DFT results

W_Al at the Σ7 (321)[-111] STGB in CsCl-type RuAl, 1.0 solute atoms/nm² / DFT (r2SCAN) (remark: not checked against measurements; the solute's site lies off the boundary plane) / E_seg at the most stable site vs. the same site type in bulk RuAl (negative if bound): 0.19 eV